r2SCAN run on Ca3PdAu8 (space group R3m) finished: density of states at the Fermi level = 0.36 per eV per atom
r2SCAN run on Sr4N2F5 (space group Immm) finished: density of states at the Fermi level = 0.15 per eV per atom
r2SCAN+rVV10 shifted to the HSE06 gap run on CsRb2Sb2Cl9 (space group P-3m1) finished: no(589 nm) = 2.13, index of refraction for c-polarized light (589 nm) = 2.12
r2SCAN run on Zr5Sb3As (space group P63/mcm) finished: imaginary part of the interband dielectric function at 0.5 eV = 54, imaginary part of the interband dielectric function at 0.75 eV = 44, imaginary part of the interband dielectric function at 1 eV = 38, imaginary part of the interband dielectric function at 1.25 eV = 41, imaginary part of the interband dielectric function at 1.5 eV = 32, imaginary part of the interband dielectric function at 2 eV = 16
r2SCAN run on TiFe6Ga6 (space group Immm) finished: μ_0M_s = 0.90 T, spin polarization at EF = 37 %
r2SCAN run on V12FeGa3 (space group Pmmm) finished: enthalpy of formation = -0.20 eV atom⁻¹
r2SCAN run on ScTi3Sb2 (space group I4mm) finished: electric field gradient Vzz at Sc = -2.57 ×10²¹ V/m², (Vxx − Vyy)/Vzz at the Sc site = 0.00, magnitude of CQ(Sc) = 13.7 MHz, frequency of the uppermost Sc NQR line = 2.93 MHz
HSE06 run on La2O2(SeO3) (space group Pc) finished: theoretical band gap = 4.96 eV
r2SCAN run on CaNi2Al5 (space group Immm) finished: average Ca Bader charge = 1.39 e, average Ni Bader charge = -3.67 e, average Al Bader charge = 1.19 e
r2SCAN run on La2AuZn (space group Fm-3m) finished: plasma energy = 4.77 eV, root-mean-square Fermi velocity = 5.89 ×10⁵ m/s, interconnect figure of merit ρλ = 13.8 ×10⁻¹⁶ Ω m²
r2SCAN run on SrMgPdSn2 (space group P4/nmm) finished: reflectivity for light of wavelength 450 nm = 44 %, reflectivity for light of wavelength 550 nm = 46 %, reflectivity for light of wavelength 633 nm = 40 %, reflectivity for light of wavelength 650 nm = 39 %
r2SCAN run on Y4PtIn (space group F-43m) finished: optical dielectric constant (real part, 633 nm) = 4.1, ε″(633 nm) = 17